DFT results

formula, system, functional, remark, no. of broken back bonds (whole cell)
initially bare amorphous HfO2 surface at an adsorbed HF coverage of 15.1 nm⁻², surface unit cell of 1.20 nm², r²SCAN+rVV10, "a rebuilt layer, which a real surface needn't reach; one patch of a glass that a learned potential made", 16
"Cl adsorbed on clean Cu(111), coverage 13.7 nm⁻²", surface unit cell of 0.66 nm², r²SCAN+rVV10, "a rebuilt layer, which a real surface needn't reach", 23
"initially bare β-Si3N4(10-10), after replacing 6.0 N per nm² by 3 F each", 1.32 nm² cell, r²SCAN+rVV10, "a rebuilt layer, which a real surface needn't reach", 11
"initially bare monoclinic ZrO2(-111), after adsorbing 3.0 HF per nm²", 1.33 nm² cell, r²SCAN+rVV10, "a rebuilt layer, which a real surface needn't reach", 2
"initially bare α-quartz SiO2(0001), closed by siloxane bridges, after replacing 7.0 O per nm² by 2 F each", 1.44 nm² cell, r²SCAN+rVV10, "a rebuilt layer, which a real surface needn't reach", 11
"initially bare Si(100), with buckled dimers (p(2×2)), after adsorbing 10.2 F per nm²", 1.18 nm² cell, r²SCAN+rVV10, "a rebuilt layer, which a real surface needn't reach", 2
"F adsorbed on clean diamond C(100)-2×1 with unbuckled dimers, 15.8 atoms/nm²", surface unit cell of 1.01 nm², r²SCAN+rVV10, r2SCAN+rVV10's magnetism here may be an artefact, 0.0
"Ge(111), with one H on each top Ge atom, after replacing 4.8 H per nm² by I", 1.25 nm² cell, r²SCAN+rVV10, -, 0.0
"S adsorbed on clean Mo(110), coverage 1.2 nm⁻²", surface unit cell of 0.84 nm², r²SCAN+rVV10, -, 0.0
"initially bare Rh(100), after adsorbing 27.9 O per nm²", 1.15 nm² cell, r²SCAN+rVV10, "a rebuilt layer, which a real surface needn't reach; its electronic state is in doubt", 68
"GaN(0001) with 75% of the surface Ga atoms terminated by NH2 and 25% by NH3, after replacement of 8.6 NH2/nm² with F", surface unit cell of 1.05 nm², r²SCAN+rVV10, the polar slab has an unscreened field, 0.0
"Cl adsorbed on clean Ni(111), coverage 9.6 nm⁻²", surface unit cell of 0.62 nm², r²SCAN+rVV10, -, 0.0